Simulation summary

r2SCAN run on famatinite-type Cu₃AsSe₄, Cu-site Nb (site 2 of 2), substituted fraction x = 1/15 finished: density of states within about 0.4 eV of the Fermi energy = 0.366 states/eV per atom